Na₂Ni₃O₅ (space group P1̄, No. 2), (1 0 3̄) facet | r2SCAN+U+rVV10 | ionization energy 4.75 eV
CuNbO3F (space group P-1), (010) surface | r2SCAN+U | ionization energy 7.76 eV
arupite (Ni₃(PO₄)₂·8H₂O), (0 1 0) facet | r2SCAN+U+rVV10 | ionization energy 6.00 eV
RuSe2 (space group Pa-3), (100) surface | r2SCAN+rVV10 | ionization energy 5.20 eV
Ba₃SrTa₂O₉ (space group P6₃/mmc, No. 194), (0001) facet | r2SCAN | ionization energy 3.16 eV
SrAl2O4 (space group P21/c), (100) surface | r2SCAN | ionization energy 4.65 eV
K6CdO4 (space group P63mc), (10-10) surface | r2SCAN+rVV10 | ionization energy 2.12 eV
CaCd₃O₄ (space group Cmmm, No. 65), (2 0 1) facet | r2SCAN | ionization energy 4.61 eV
NaRhSe₂ (space group P3̄m1, No. 164), (0001) facet | r2SCAN+rVV10 | ionization energy 2.20 eV
SnIBr (space group Pnma, No. 62), (1 0 1) facet | r2SCAN+rVV10 | ionization energy 6.23 eV
Gd4Si3S12 (space group P21/c), (012) surface | r2SCAN | ionization energy 5.58 eV
SrUF₆ (space group Fm3̄m, No. 225), (1 0 0) facet | r2SCAN+rVV10 | ionization energy 4.70 eV
Sr₃Ga₂O₆ (space group I4/mmm, No. 139), (0 0 1) facet | r2SCAN+rVV10 | ionization energy 4.31 eV
Zn2GeSiN4 (space group P21), (101) surface | r2SCAN | ionization energy 5.10 eV
BaAu₂O₄ (space group I4₁/a, No. 88), (1 0 1) facet | r2SCAN | ionization energy 4.14 eV
monoclinic LaTaO4 (space group P21/c), (100) surface | r2SCAN | ionization energy 6.26 eV
SrPbGeO₄ (space group P2₁2₁2₁, No. 19), (0 1 0) facet | r2SCAN | ionization energy 6.18 eV
orthorhombic BiFeO₃, (1 2 0) facet | r2SCAN+U | ionization energy 5.67 eV
Bi₂SnTe₄ (space group R3̄m, No. 166), (0001) facet | r2SCAN+rVV10 | ionization energy 5.26 eV
KCa₂Si₃O₈(OH) (space group P1̄, No. 2), (1 0 0) facet | r2SCAN | ionization energy 6.60 eV
B4 MgS, (101̄0) facet | r2SCAN+rVV10 | ionization energy 6.59 eV
Ca2AsI (space group R-3m), (0001) surface | r2SCAN | ionization energy 4.96 eV
Cu2WSe4 (space group I-42m), (001) surface | r2SCAN+rVV10 | ionization energy 5.43 eV
Cs2Pb2Te3 (space group C2/c), (11-1) surface | r2SCAN+rVV10 | ionization energy 3.67 eV
BiSb₇Te₁₂ (space group C2/m, No. 12), (0 0 1) facet | r2SCAN+D4 | ionization energy 5.17 eV
ScSbS3 (space group P21/m), (001) surface | r2SCAN | ionization energy 5.83 eV
In2VTe4 (space group P-3m1), (0001) surface | r2SCAN+rVV10 | ionization energy 4.50 eV
AlSiSe3 (space group P-31m), (0001) surface | r2SCAN+rVV10 | ionization energy 6.18 eV
Ag₂GeS₃ (space group Cmc2₁, No. 36), (1 0 0) facet | r2SCAN+rVV10 | ionization energy 5.92 eV
ZnSO₄ (space group I4̄, No. 82), (1 0 0) facet | r2SCAN+rVV10 | ionization energy 8.74 eV
MgNb₂O₆ (space group P4₂/mnm, No. 136), (1 1 0) facet | r2SCAN+rVV10 | ionization energy 7.51 eV
NaHgAsO4 (space group Cmcm), (010) surface | r2SCAN | ionization energy 7.25 eV